Relaxed structures from a DFT study of interstitial C near the interface of SiO2 on 4H-SiC(11-20)

They can include metastable forms and reference structures, such as a clean host or a free molecule. Learned potentials proposed many of the starting structures, and made any amorphous part.

A periodic cell (C81H4O57Si106, charge -2), relaxed in r2SCAN:
248
Lattice="10.6618 0 0 0 10.0772 0 0.455 0.5969 26.1351" pbc="T T T"
Si 6.2 7.527 0.371
C 2.75 2.054 0.597
C 4.452 7.001 0.65
Si 2.77 0.141 0.652
Si 4.537 5.114 0.707
C 10.008 7.188 0.74
C 6.369 9.818 0.724
Si 8.13 0.4 0.763
Si 0.928 2.618 0.771
Si 6.403 2.631 0.808
C 0.89 4.513 0.803
C 6.302 4.507 0.776
Si 9.861 5.305 0.777
C 1.049 9.496 0.787
C 8.13 2.156 0.858
Si 1.124 7.644 0.897
C 7.188 7.126 2.096
Si 3.663 2.639 2.199
Si 7.21 5.217 2.249
Si 3.687 7.681 2.244
Si 8.979 7.769 2.204
C 3.647 9.588 2.226
Si 5.427 0.127 2.267
Si 0.076 0.163 2.253
C 0.1 2.045 2.317
C 5.411 2.015 2.312
Si 8.993 2.736 2.271
C 3.65 4.52 2.252
C 8.995 4.641 2.313
Si 1.876 5.14 2.295
C 8.966 9.645 2.268
C 1.944 7.014 2.382
Si 6.353 7.722 3.71
Si 2.772 0.15 3.769
Si 8.11 0.198 3.799
C 2.769 2.041 3.778
Si 0.995 2.666 3.822
Si 6.331 2.673 3.805
C 0.989 4.552 3.843
C 6.328 4.572 3.804
Si 4.555 5.18 3.778
Si 9.879 5.224 3.822
C 4.582 7.083 3.776
C 9.874 7.119 3.791
Si 0.997 7.709 3.827
C 1 9.595 3.794
C 6.341 9.605 3.802
C 8.114 2.087 3.858
Si 0.113 0.158 5.334
Si 5.45 0.158 5.325
Si 3.669 2.669 5.312
C 3.669 4.562 5.335
Si 1.894 5.192 5.348
Si 7.225 5.201 5.326
C 7.23 7.096 5.294
Si 3.68 7.711 5.309
Si 9.001 7.73 5.322
C 3.671 9.6 5.322
C 8.998 9.616 5.345
C 0.112 2.05 5.369
C 5.444 2.054 5.358
Si 8.997 2.688 5.364
C 9.003 4.577 5.366
C 1.899 7.088 5.36
Si 6.347 7.717 6.837
Si 2.786 0.156 6.858
Si 8.116 0.166 6.874
C 2.783 2.052 6.868
C 8.113 2.059 6.91
Si 1.007 2.676 6.887
Si 6.337 2.678 6.882
C 1.011 4.566 6.898
C 6.342 4.569 6.88
Si 4.566 5.194 6.863
Si 9.896 5.204 6.88
C 4.57 7.09 6.854
C 9.899 7.099 6.874
Si 1.015 7.717 6.88
C 1.009 9.605 6.88
C 6.339 9.606 6.872
C 5.45 2.054 8.429
C 10.781 2.056 8.439
Si 3.673 2.674 8.399
Si 9.004 2.681 8.428
C 3.683 4.564 8.416
C 9.014 4.57 8.424
Si 1.908 5.197 8.421
Si 7.238 5.199 8.407
C 1.911 7.093 8.418
C 7.241 7.094 8.39
Si 3.688 7.714 8.388
Si 9.017 7.72 8.403
C 3.677 9.602 8.404
C 9.007 9.608 8.416
Si 5.453 10.235 8.404
Si 10.783 10.239 8.414
C 2.784 2.049 9.937
Si 4.58 5.193 9.949
Si 9.912 5.199 9.947
C 4.587 7.087 9.92
C 9.918 7.095 9.944
Si 1.029 7.719 9.949
Si 6.362 7.717 9.926
C 6.342 9.607 9.947
Si 2.787 10.232 9.94
Si 8.119 10.237 9.947
C 8.115 2.056 9.969
Si 1.01 2.679 9.973
Si 6.339 2.677 9.964
C 1.027 4.567 9.971
C 6.357 4.567 9.957
C 1.009 9.61 9.958
Si 3.704 7.701 11.45
C 5.444 2.056 11.511
C 10.773 2.07 11.534
Si 3.669 2.67 11.465
Si 9.002 2.681 11.496
C 3.698 4.553 11.496
C 9.035 4.569 11.487
Si 1.93 5.199 11.503
Si 7.256 5.197 11.486
C 1.929 7.093 11.481
C 7.279 7.094 11.459
Si 9.05 7.724 11.482
C 3.677 9.593 11.481
C 9.005 9.611 11.485
Si 5.442 10.241 11.479
Si 10.781 10.247 11.497
C 2.743 2.029 12.949
C 4.651 7.025 12.924
C 8.084 2.037 13.029
C 6.381 4.561 13.044
Si 4.6 5.147 13.048
Si 9.954 5.219 13.001
C 9.956 7.103 13.029
Si 1.076 7.732 13.032
Si 6.385 7.727 12.972
C 1.001 9.607 13.03
C 6.306 9.618 13.009
Si 2.765 10.225 13.014
Si 8.084 10.217 13.017
Si 1.023 2.714 13.076
Si 6.332 2.679 13.065
C 1.088 4.612 13.079
Si 3.861 7.673 14.422
Si 3.574 2.59 14.48
Si 8.983 2.718 14.473
C 9.041 4.599 14.507
Si 7.291 5.288 14.522
C 7.264 7.15 14.517
C 2.08 7.198 14.549
C 3.721 9.514 14.502
C 8.991 9.546 14.495
Si 10.7 10.208 14.529
C 5.362 2.031 14.589
C 10.731 2.028 14.582
Si 2.002 5.317 14.636
Si 9.023 7.689 14.556
Si 5.448 10.215 14.596
C 3.738 4.489 14.655
H 8.507 9.925 15.403
H 2.889 2.057 15.671
O 4.765 7.259 15.755
O 3.065 9.467 15.83
O 6.203 9.464 15.845
O 5.502 2.665 15.904
O 6.454 4.992 15.886
O 0.964 5.061 15.857
O 9.695 6.907 15.882
O 0.567 9.459 15.88
O 8.493 2.307 15.995
O 0.381 2.443 15.964
Si 10.016 5.295 15.953
Si 6.301 7.817 15.991
Si 1.787 8.395 15.982
Si 5.021 4.253 16.083
Si 9.745 2.766 16.964
O 9.623 4.386 17.244
O 1.657 7.572 17.346
O 6.967 7.509 17.431
O 4.479 4.551 17.546
O 9.882 1.96 18.307
Si 7.157 8.194 18.911
Si 1.746 7.762 18.953
O 8.626 8.897 18.969
Si 4.697 4.221 19.141
O 5.836 9.133 19.066
O 3.339 7.967 19.182
O 0.657 8.913 19.32
O 4.131 2.733 19.351
O 6.199 4.34 19.595
O 3.609 10.371 19.554
Si 9.35 2.12 19.848
O 7.817 2.552 19.764
O 1.399 6.443 19.826
Si 4.398 9.016 19.807
O 3.726 5.243 19.923
Si 9.87 9.227 19.995
O 7.101 7.202 20.152
Si 3.365 1.688 20.274
O 1.793 2.019 20.267
O 9.705 0.674 20.463
O 10.254 3.225 20.608
Si 2.464 5.678 20.804
Si 7.102 3.573 20.889
Si 1.015 2.973 21.305
O 7.788 5.015 21.304
O 9.822 8.394 21.37
O 4.609 8.659 21.369
O 1.74 4.409 21.47
Si 7.13 6.422 21.569
O 5.714 3.191 21.733
O 3.79 1.56 21.825
O 2.988 6.656 21.991
O 8.079 2.823 22.128
O 5.623 6.382 22.175
Si 4.384 7.395 22.365
Si 5.013 2.137 22.71
O 8.054 7.138 22.686
O 1.015 2.259 22.775
Si 9.032 8.401 22.779
O 8.138 9.715 23.014
O 5.908 0.896 23.213
Si 8.41 3.293 23.608
O 9.966 3.766 23.799
O 4.337 7.926 23.886
O 4.432 2.861 24.03
O 10.115 8.302 23.988
Si 7.259 10.608 24.043
Si 0.753 3.133 24.127
O 7.518 4.563 24.186
O 2.132 4.013 24.349
O 8.012 1.926 24.42
Si 3.55 3.628 25.116
O 7.368 7.179 25.336
Si 7.764 5.582 25.429
Si 3.905 8.328 25.378
Si 10.274 8.982 25.442
O 4.247 5.047 25.531
O 0.952 9.953 25.55
O 3.854 9.973 25.515
O 0.631 2.502 25.619
C 6.635 9.773 25.649
O 9.37 5.55 25.653
O 2.406 7.739 25.694
O 9.141 10.1 25.665
H 6.069 2.758 25.794
H 1.868 5.496 26.062

A periodic cell (C81H4O57Si106, charge -1, net moment 1 μB), relaxed in r2SCAN:
248
Lattice="10.6618 0 0 0 10.0772 0 0.455 0.5969 26.1351" pbc="T T T"
Si 6.258 7.459 0.385
Si 2.775 0.145 0.644
C 2.746 2.058 0.593
C 4.48 7.011 0.627
Si 4.533 5.116 0.696
C 10.016 7.172 0.734
Si 8.175 0.343 0.771
Si 0.926 2.623 0.768
Si 6.366 2.635 0.801
C 0.896 4.515 0.805
C 6.304 4.506 0.763
Si 9.868 5.292 0.776
C 1.05 9.495 0.778
C 6.31 9.901 0.753
C 8.086 2.096 0.887
Si 1.131 7.643 0.897
C 7.196 7.133 2.09
Si 3.644 2.659 2.203
C 3.65 4.537 2.245
Si 7.208 5.209 2.249
Si 3.7 7.69 2.24
Si 8.999 7.755 2.207
C 3.65 9.601 2.224
Si 0.093 0.161 2.258
Si 5.399 0.195 2.316
C 0.095 2.045 2.313
C 5.4 2.057 2.326
Si 8.989 2.723 2.301
C 8.991 4.627 2.304
Si 1.877 5.149 2.297
C 8.98 9.633 2.271
C 1.957 7.022 2.376
Si 6.351 7.729 3.717
Si 2.77 0.157 3.778
Si 8.111 0.198 3.807
C 2.765 2.048 3.776
Si 0.992 2.671 3.826
Si 6.326 2.693 3.823
C 0.99 4.557 3.839
C 6.33 4.587 3.804
Si 4.553 5.19 3.781
Si 9.881 5.218 3.824
C 4.586 7.091 3.771
C 9.878 7.114 3.785
Si 1.005 7.71 3.829
C 1.002 9.598 3.794
C 6.339 9.616 3.797
C 8.107 2.087 3.86
Si 0.115 0.163 5.341
Si 5.449 0.166 5.338
Si 3.666 2.677 5.318
C 3.67 4.569 5.331
Si 7.227 5.21 5.333
C 7.232 7.105 5.288
Si 3.681 7.718 5.314
Si 9.005 7.731 5.325
C 3.671 9.607 5.321
C 8.999 9.618 5.341
C 0.111 2.054 5.367
C 5.443 2.061 5.36
Si 8.998 2.692 5.373
C 9.002 4.581 5.363
Si 1.893 5.196 5.353
C 1.901 7.093 5.357
Si 6.347 7.722 6.842
Si 2.786 0.162 6.865
Si 8.117 0.169 6.88
C 2.783 2.057 6.866
C 8.112 2.062 6.907
Si 1.007 2.681 6.893
Si 6.337 2.685 6.89
C 1.012 4.57 6.895
C 6.343 4.575 6.878
Si 4.566 5.2 6.867
Si 9.898 5.208 6.885
C 4.571 7.095 6.851
C 9.9 7.103 6.869
Si 1.016 7.721 6.884
C 1.01 9.609 6.879
C 6.341 9.611 6.871
C 5.45 2.059 8.428
C 10.781 2.06 8.438
Si 3.674 2.679 8.405
Si 9.005 2.685 8.433
C 3.684 4.569 8.413
C 9.015 4.574 8.422
Si 1.908 5.201 8.425
Si 7.239 5.204 8.412
C 1.912 7.097 8.416
C 7.242 7.098 8.386
Si 3.688 7.718 8.392
Si 9.018 7.724 8.407
C 3.677 9.607 8.403
C 9.008 9.611 8.414
Si 5.453 10.24 8.41
Si 10.784 10.243 8.419
C 2.784 2.052 9.936
C 4.587 7.091 9.918
C 9.918 7.098 9.942
Si 6.362 7.721 9.929
C 6.342 9.61 9.946
Si 2.787 10.236 9.945
C 8.115 2.059 9.967
Si 1.011 2.683 9.977
Si 6.34 2.681 9.969
C 1.027 4.571 9.969
C 6.357 4.57 9.956
Si 4.581 5.197 9.953
Si 9.913 5.203 9.95
Si 1.029 7.722 9.953
C 1.01 9.614 9.957
Si 8.119 10.241 9.951
C 5.445 2.059 11.511
C 10.774 2.072 11.533
Si 3.67 2.673 11.468
Si 9.003 2.684 11.499
C 3.698 4.556 11.495
C 9.035 4.572 11.486
Si 1.931 5.202 11.506
Si 7.256 5.2 11.489
C 1.929 7.096 11.479
C 7.279 7.097 11.457
Si 3.704 7.704 11.453
Si 9.05 7.727 11.485
C 3.677 9.596 11.481
C 9.006 9.614 11.484
Si 5.442 10.244 11.483
Si 10.782 10.25 11.5
C 2.744 2.031 12.949
C 4.65 7.027 12.923
C 8.085 2.039 13.028
C 6.382 4.563 13.044
Si 9.955 5.222 13.003
C 9.956 7.105 13.028
Si 1.076 7.734 13.035
Si 6.385 7.73 12.973
C 1.001 9.61 13.03
C 6.306 9.62 13.01
Si 2.766 10.227 13.018
Si 8.084 10.219 13.019
Si 1.025 2.717 13.078
Si 6.333 2.681 13.068
C 1.088 4.614 13.079
Si 4.601 5.149 13.05
Si 3.86 7.675 14.423
Si 3.575 2.591 14.483
Si 8.985 2.72 14.474
C 9.042 4.6 14.508
Si 7.293 5.289 14.523
C 2.079 7.2 14.549
C 7.264 7.15 14.514
C 3.721 9.515 14.505
C 8.991 9.548 14.496
Si 10.7 10.21 14.532
C 5.363 2.032 14.592
C 10.732 2.029 14.582
Si 2.002 5.318 14.638
Si 9.023 7.691 14.557
Si 5.448 10.216 14.601
C 3.738 4.49 14.655
H 8.506 9.927 15.403
H 2.887 2.057 15.672
O 4.764 7.256 15.754
O 3.065 9.465 15.833
O 6.204 9.46 15.848
O 5.5 2.666 15.907
O 6.455 4.993 15.886
O 0.965 5.063 15.858
O 9.696 6.909 15.882
O 0.567 9.461 15.882
O 8.496 2.308 15.996
O 0.384 2.446 15.963
Si 10.016 5.298 15.955
Si 6.301 7.813 15.988
Si 1.786 8.396 15.984
Si 5.021 4.254 16.081
Si 9.749 2.769 16.961
O 9.624 4.388 17.246
O 1.652 7.572 17.349
O 6.967 7.493 17.426
O 4.479 4.553 17.547
O 9.891 1.963 18.306
Si 7.163 8.171 18.903
Si 1.741 7.758 18.954
O 8.627 8.882 18.964
Si 4.686 4.228 19.139
O 5.844 9.109 19.073
O 3.333 7.967 19.188
O 0.657 8.911 19.33
O 4.098 2.752 19.367
O 3.635 10.375 19.544
O 6.189 4.329 19.603
Si 9.348 2.114 19.839
O 7.813 2.544 19.756
O 1.394 6.442 19.834
Si 4.401 9.008 19.801
O 3.735 5.265 19.926
Si 9.865 9.225 19.987
O 7.12 7.17 20.143
Si 3.352 1.678 20.271
O 1.775 1.984 20.274
O 9.689 0.668 20.461
O 10.242 3.215 20.622
Si 2.463 5.674 20.803
Si 7.085 3.551 20.875
Si 1.011 2.96 21.299
O 7.781 4.977 21.329
O 9.804 8.399 21.371
O 4.608 8.654 21.368
O 1.75 4.39 21.459
Si 7.13 6.395 21.558
O 5.703 3.17 21.733
O 3.773 1.541 21.829
O 2.985 6.644 22.005
O 8.051 2.768 22.129
O 5.625 6.373 22.172
Si 4.385 7.385 22.352
Si 4.987 2.132 22.707
O 8.057 7.105 22.684
O 1.014 2.255 22.781
Si 9.02 8.376 22.773
O 8.101 9.673 23.056
O 5.88 0.895 23.252
Si 8.406 3.278 23.583
O 9.953 3.765 23.782
O 4.356 7.928 23.88
Si 7.248 0.551 24.029
O 4.416 2.863 24.029
O 10.113 8.282 23.979
Si 0.741 3.138 24.118
O 7.507 4.532 24.185
O 8.032 1.913 24.438
O 2.114 4.023 24.355
Si 3.535 3.637 25.107
O 7.395 7.164 25.313
Si 7.77 5.559 25.41
Si 3.904 8.323 25.361
Si 10.282 8.947 25.43
O 4.242 5.052 25.523
O 3.893 9.969 25.522
O 0.599 2.525 25.624
O 0.92 9.967 25.553
O 9.371 5.504 25.662
O 2.408 7.747 25.686
C 6.718 9.807 25.734
O 9.097 10.026 25.668
H 6.045 2.734 25.79
H 1.868 5.498 26.06

A periodic cell (C81H4O57Si106), relaxed in r2SCAN:
248
Lattice="10.6618 0 0 0 10.0772 0 0.455 0.5969 26.1351" pbc="T T T"
Si 2.767 0.126 0.637
C 2.737 2.037 0.571
Si 6.3 7.414 0.64
Si 0.912 2.599 0.742
C 6.323 4.5 0.75
Si 4.542 5.099 0.712
C 4.513 7.015 0.661
C 6.187 9.54 0.67
Si 8.256 0.248 0.806
Si 6.373 2.615 0.778
C 0.904 4.487 0.809
Si 9.882 5.259 0.794
C 10.035 7.136 0.751
C 1.054 9.462 0.783
C 8.028 1.957 0.937
Si 1.149 7.612 0.91
Si 3.631 2.623 2.193
C 7.242 7.069 2.205
C 3.641 9.569 2.229
Si 0.117 0.119 2.275
Si 5.375 0.152 2.321
C 0.096 2 2.296
C 5.398 2.005 2.28
Si 8.981 2.647 2.301
C 3.66 4.505 2.25
C 9 4.56 2.306
Si 1.882 5.111 2.307
Si 7.226 5.139 2.283
Si 3.692 7.66 2.275
Si 9.048 7.696 2.252
C 9.009 9.563 2.301
C 1.962 6.985 2.391
Si 2.77 0.124 3.797
Si 8.117 0.153 3.821
C 2.766 2.013 3.771
Si 0.99 2.63 3.825
Si 6.33 2.636 3.82
C 0.998 4.513 3.843
C 6.329 4.53 3.81
Si 4.554 5.147 3.798
Si 9.889 5.16 3.84
C 4.591 7.051 3.791
C 9.896 7.056 3.811
Si 6.355 7.683 3.786
C 1.009 9.556 3.808
C 6.338 9.571 3.776
C 8.111 2.039 3.868
Si 1.017 7.667 3.854
Si 5.446 0.127 5.343
Si 3.665 2.64 5.325
C 3.672 4.53 5.338
C 7.238 7.06 5.322
Si 3.682 7.679 5.338
Si 9.012 7.686 5.349
C 3.673 9.569 5.327
C 8.999 9.574 5.349
Si 0.115 0.125 5.356
C 0.111 2.015 5.365
C 5.441 2.019 5.351
Si 8.998 2.649 5.386
C 9.004 4.537 5.37
Si 1.896 5.156 5.367
Si 7.229 5.162 5.352
C 1.906 7.052 5.373
C 2.783 2.022 6.867
C 8.111 2.024 6.912
Si 1.006 2.645 6.9
Si 6.336 2.646 6.896
C 1.012 4.533 6.901
C 6.342 4.536 6.885
Si 4.566 5.164 6.882
Si 9.899 5.17 6.9
C 4.573 7.059 6.866
C 9.902 7.064 6.884
Si 1.017 7.685 6.902
Si 6.347 7.685 6.871
C 1.009 9.573 6.886
C 6.341 9.574 6.87
Si 2.785 10.205 6.878
Si 8.118 10.209 6.892
C 5.447 2.026 8.429
C 10.779 2.027 8.44
Si 3.671 2.648 8.413
Si 9.004 2.652 8.443
C 3.682 4.537 8.42
C 9.013 4.541 8.428
Si 1.907 5.168 8.438
Si 7.238 5.17 8.425
C 1.911 7.064 8.427
C 7.241 7.065 8.403
Si 3.686 7.686 8.409
Si 9.017 7.691 8.424
C 3.675 9.575 8.409
C 9.006 9.578 8.421
Si 5.45 10.208 8.418
Si 10.782 10.211 8.431
C 2.781 2.024 9.939
C 4.585 7.063 9.928
Si 6.359 7.693 9.945
C 6.339 9.582 9.95
C 8.112 2.03 9.971
Si 1.008 2.655 9.985
Si 6.337 2.653 9.977
C 1.024 4.542 9.975
C 6.354 4.541 9.962
Si 4.578 5.169 9.963
Si 9.911 5.175 9.962
C 9.916 7.069 9.952
Si 1.026 7.694 9.966
C 1.007 9.585 9.963
Si 2.784 10.208 9.954
Si 8.116 10.212 9.961
C 5.44 2.036 11.515
C 10.769 2.048 11.537
Si 3.666 2.65 11.474
Si 8.998 2.66 11.506
C 3.694 4.532 11.499
C 9.031 4.548 11.491
Si 1.927 5.179 11.515
Si 7.253 5.176 11.499
C 1.925 7.072 11.489
C 7.275 7.073 11.468
Si 3.699 7.681 11.463
Si 9.046 7.703 11.496
C 3.673 9.572 11.486
C 9.002 9.589 11.49
Si 5.437 10.221 11.49
Si 10.777 10.226 11.508
C 4.645 7.007 12.931
C 2.738 2.01 12.953
C 8.079 2.018 13.03
C 6.377 4.544 13.05
Si 9.951 5.202 13.01
C 9.951 7.085 13.036
Si 1.071 7.714 13.044
Si 6.379 7.711 12.984
C 0.996 9.589 13.035
C 6.3 9.602 13.015
Si 2.76 10.208 13.024
Si 8.078 10.199 13.025
Si 1.02 2.697 13.083
Si 6.327 2.662 13.076
C 1.083 4.594 13.084
Si 4.595 5.13 13.054
Si 3.854 7.658 14.431
Si 3.567 2.575 14.488
Si 8.977 2.703 14.474
C 9.037 4.584 14.512
Si 7.289 5.274 14.529
C 7.259 7.135 14.524
C 3.717 9.499 14.509
C 8.985 9.53 14.5
Si 10.693 10.195 14.534
C 5.354 2.02 14.601
C 10.725 2.013 14.584
Si 1.996 5.303 14.645
C 2.073 7.184 14.56
Si 9.018 7.675 14.565
Si 5.441 10.204 14.607
C 3.729 4.475 14.65
H 8.501 9.911 15.408
H 2.873 2.044 15.674
O 4.759 7.243 15.761
O 3.06 9.454 15.836
O 5.481 2.661 15.915
O 0.96 5.047 15.866
O 6.451 4.979 15.89
O 9.691 6.894 15.89
O 0.561 9.454 15.886
O 6.199 9.451 15.851
O 8.483 2.291 15.994
O 0.373 2.429 15.965
Si 10.012 5.283 15.961
Si 6.293 7.805 15.992
Si 1.778 8.389 15.988
Si 5.008 4.255 16.072
Si 9.735 2.756 16.955
O 9.614 4.372 17.25
O 6.948 7.512 17.444
O 1.637 7.586 17.366
O 4.447 4.603 17.521
O 9.86 1.953 18.306
Si 7.138 8.252 18.886
O 8.603 8.965 18.935
Si 1.713 7.82 18.961
Si 4.68 4.309 19.109
O 5.809 9.18 19.051
O 3.304 8.028 19.21
O 4.17 2.8 19.337
O 0.631 8.985 19.32
O 6.19 4.482 19.551
O 3.604 10.436 19.568
O 7.788 2.648 19.733
Si 9.312 2.167 19.825
Si 4.38 9.071 19.803
O 3.69 5.296 19.913
O 1.36 6.516 19.859
Si 9.834 9.293 19.966
Si 3.354 1.773 20.23
O 1.783 2.103 20.216
O 7.105 7.309 20.171
O 9.63 0.726 20.484
O 10.219 3.269 20.593
Si 7.078 3.707 20.813
Si 2.436 5.736 20.803
Si 0.992 3.032 21.263
O 7.815 5.111 21.292
O 9.775 8.441 21.344
O 4.601 8.715 21.376
O 1.711 4.464 21.475
Si 7.117 6.504 21.556
O 5.685 3.392 21.694
O 3.763 1.698 21.799
O 2.977 6.696 22.007
O 8.025 2.912 22.094
O 5.61 6.413 22.152
Si 4.378 7.432 22.34
Si 4.993 2.309 22.624
O 0.981 2.304 22.742
O 7.984 7.235 22.726
Si 9.027 8.446 22.758
O 5.982 1.091 23.043
O 8.183 9.798 23.055
Si 8.475 3.492 23.497
O 10.023 3.965 23.695
Si 7.351 0.843 23.813
O 4.387 7.939 23.889
O 4.472 2.904 24.032
O 10.115 8.282 23.964
Si 0.752 3.214 24.066
O 7.534 4.699 24.143
O 2.15 4.044 24.33
O 8.208 2.092 24.352
Si 3.548 3.645 25.099
Si 7.779 5.663 25.421
Si 3.93 8.316 25.368
Si 10.282 8.899 25.434
O 4.247 5.059 25.54
O 7.445 7.316 25.458
O 3.906 9.961 25.522
O 0.567 2.58 25.566
O 0.895 9.951 25.573
C 6.707 10.35 25.56
H 6.071 2.703 25.749
O 9.367 5.528 25.679
O 2.445 7.726 25.706
O 9.055 9.935 25.689
H 1.872 5.478 26.064

A periodic cell (C81H4O57Si106, charge -4), relaxed in r2SCAN:
248
Lattice="10.6618 0 0 0 10.0772 0 0.455 0.5969 26.1351" pbc="T T T"
Si 6.267 7.688 0.378
C 2.748 2.054 0.604
Si 2.756 0.142 0.665
Si 4.572 5.136 0.709
C 4.518 7.019 0.66
C 10.035 7.151 0.75
Si 8.041 0.229 0.843
Si 0.93 2.602 0.78
Si 6.379 2.594 0.827
C 0.906 4.494 0.817
C 6.321 4.476 0.786
Si 9.877 5.272 0.793
C 1.043 9.48 0.796
C 6.327 9.599 0.772
C 8.064 2.007 0.906
Si 1.156 7.629 0.889
Si 5.418 0.138 2.213
Si 3.662 2.645 2.214
C 7.245 7.068 2.155
Si 3.716 7.678 2.239
Si 9.004 7.717 2.239
C 3.635 9.585 2.233
Si 0.076 0.128 2.265
C 0.097 2.013 2.318
C 5.389 2.024 2.341
Si 8.974 2.667 2.263
C 3.663 4.524 2.253
C 9.008 4.578 2.316
Si 1.894 5.134 2.301
Si 7.23 5.193 2.263
C 8.997 9.584 2.319
C 1.965 7.003 2.388
Si 6.379 7.704 3.705
Si 2.775 0.134 3.772
Si 8.107 0.164 3.806
C 2.762 2.028 3.787
Si 0.992 2.644 3.822
Si 6.325 2.658 3.813
C 1.002 4.529 3.848
C 6.34 4.552 3.819
Si 4.571 5.17 3.778
Si 9.889 5.183 3.824
C 4.601 7.071 3.784
C 9.905 7.076 3.815
Si 1.017 7.688 3.833
C 1.009 9.576 3.81
C 6.335 9.591 3.782
C 8.112 2.056 3.874
Si 0.115 0.137 5.338
Si 5.457 0.139 5.313
Si 3.674 2.655 5.311
C 3.68 4.547 5.338
Si 7.233 5.188 5.33
C 7.241 7.081 5.312
Si 3.696 7.698 5.309
Si 9.013 7.705 5.329
C 3.678 9.586 5.327
C 0.111 2.03 5.376
C 5.445 2.035 5.37
Si 8.996 2.664 5.369
C 9.009 4.554 5.375
Si 1.906 5.175 5.351
C 1.916 7.07 5.37
C 9.003 9.591 5.36
Si 6.358 7.704 6.841
C 2.785 2.038 6.873
C 8.113 2.039 6.92
Si 1.009 2.66 6.887
Si 6.338 2.662 6.885
C 1.02 4.549 6.902
C 6.349 4.553 6.889
Si 4.573 5.181 6.863
Si 9.904 5.185 6.882
C 4.581 7.076 6.862
C 9.911 7.08 6.885
Si 1.026 7.701 6.882
C 1.016 9.59 6.887
C 6.345 9.591 6.872
Si 2.794 10.219 6.857
Si 8.121 10.221 6.878
C 5.45 2.041 8.435
C 10.783 2.043 8.444
Si 3.676 2.662 8.402
Si 9.007 2.668 8.43
C 3.688 4.552 8.419
C 9.021 4.556 8.428
Si 1.915 5.184 8.421
Si 7.247 5.188 8.41
C 1.919 7.078 8.424
C 7.249 7.081 8.399
Si 3.694 7.703 8.391
Si 9.023 7.707 8.407
C 3.683 9.59 8.406
C 9.012 9.594 8.424
Si 5.456 10.223 8.399
Si 10.787 10.226 8.417
C 2.784 2.035 9.941
Si 4.588 5.181 9.946
Si 9.915 5.189 9.946
C 4.595 7.075 9.923
Si 1.039 7.709 9.95
Si 6.37 7.708 9.926
Si 2.793 10.214 9.939
Si 8.125 10.226 9.949
C 8.115 2.044 9.975
Si 1.011 2.668 9.973
Si 6.34 2.668 9.964
C 1.031 4.556 9.974
C 6.366 4.556 9.959
C 9.926 7.083 9.951
C 1.016 9.599 9.96
C 6.344 9.598 9.95
Si 3.708 7.696 11.444
C 5.445 2.05 11.516
C 10.774 2.062 11.539
Si 3.673 2.664 11.461
Si 9.004 2.673 11.497
C 3.703 4.545 11.493
C 9.04 4.561 11.489
Si 1.938 5.193 11.501
Si 7.262 5.192 11.48
C 1.934 7.084 11.485
C 7.283 7.085 11.461
Si 9.052 7.72 11.482
C 3.68 9.584 11.486
C 9.011 9.604 11.486
Si 5.443 10.236 11.485
Si 10.783 10.241 11.489
C 4.658 7.021 12.922
C 2.743 2.023 12.95
C 8.082 2.028 13.032
C 6.385 4.555 13.043
Si 4.603 5.144 13.038
Si 9.959 5.212 12.996
C 9.962 7.096 13.03
Si 1.082 7.727 13.029
Si 6.398 7.724 12.969
C 1.006 9.603 13.027
C 6.315 9.611 13.011
Si 2.776 10.22 13.015
Si 8.09 10.204 13.015
Si 1.024 2.71 13.074
Si 6.33 2.673 13.066
C 1.094 4.607 13.079
Si 3.867 7.671 14.416
Si 3.577 2.588 14.474
Si 8.983 2.715 14.467
C 9.045 4.596 14.505
Si 7.295 5.284 14.516
C 7.27 7.144 14.521
Si 9.027 7.686 14.549
C 3.726 9.511 14.506
C 8.998 9.542 14.498
Si 10.706 10.205 14.519
C 5.361 2.027 14.589
C 10.73 2.023 14.584
C 3.74 4.486 14.645
Si 2.007 5.314 14.625
C 2.086 7.196 14.551
Si 5.449 10.216 14.587
H 8.518 9.923 15.406
H 2.89 2.064 15.668
O 4.771 7.256 15.752
O 3.076 9.452 15.846
O 6.209 9.464 15.841
O 5.491 2.669 15.912
O 6.458 4.988 15.882
O 0.97 5.058 15.852
Si 10.022 5.294 15.943
O 9.701 6.905 15.88
O 0.578 9.467 15.876
O 8.492 2.31 15.995
O 0.379 2.435 15.97
Si 6.306 7.82 15.985
Si 1.789 8.394 15.979
Si 5.016 4.261 16.065
Si 9.742 2.77 16.962
O 9.628 4.391 17.24
O 6.959 7.527 17.437
O 1.627 7.584 17.351
O 4.454 4.599 17.514
O 9.866 1.978 18.315
Si 7.128 8.245 18.903
Si 1.71 7.799 18.953
O 8.595 8.955 18.965
O 5.797 9.176 19.033
Si 4.681 4.274 19.108
O 3.299 8.028 19.177
O 4.102 2.787 19.301
O 0.616 8.944 19.32
O 6.19 4.393 19.534
O 3.598 10.428 19.557
O 7.797 2.607 19.746
O 1.376 6.478 19.826
Si 4.372 9.063 19.803
Si 9.325 2.162 19.854
O 3.708 5.293 19.893
Si 9.831 9.267 20.01
Si 3.336 1.758 20.243
O 1.759 2.068 20.221
O 7.063 7.285 20.163
O 9.676 0.717 20.474
O 10.237 3.266 20.604
Si 2.453 5.714 20.794
Si 7.085 3.648 20.864
O 7.78 5.095 21.238
Si 1 3.005 21.296
O 9.78 8.428 21.376
O 4.587 8.693 21.356
O 1.736 4.438 21.45
Si 7.109 6.481 21.568
O 5.673 3.322 21.689
O 3.742 1.693 21.794
O 2.973 6.694 21.975
O 8.05 2.914 22.1
O 5.595 6.41 22.149
Si 4.368 7.433 22.366
Si 5.002 2.233 22.66
O 8.014 7.189 22.694
O 1.018 2.279 22.755
Si 8.992 8.456 22.803
O 5.926 0.98 23.007
O 8.116 9.776 22.997
Si 8.388 3.321 23.603
O 9.963 3.757 23.773
O 4.329 7.955 23.875
Si 7.157 0.572 24.015
O 4.451 2.894 24.022
O 10.097 8.315 23.984
Si 0.751 3.138 24.126
O 7.531 4.61 24.183
O 2.14 4.007 24.342
O 7.968 1.955 24.375
Si 3.56 3.635 25.13
O 7.457 7.194 25.416
Si 3.993 8.379 25.397
O 4.257 5.051 25.544
Si 7.785 5.601 25.463
Si 10.258 8.955 25.465
C 6.517 9.777 25.473
O 3.806 10.016 25.501
O 0.626 2.509 25.614
O 0.939 9.927 25.56
O 9.397 5.477 25.673
O 2.482 7.752 25.709
O 9.126 10.053 25.703
H 6.025 2.726 25.822
H 1.883 5.482 26.077
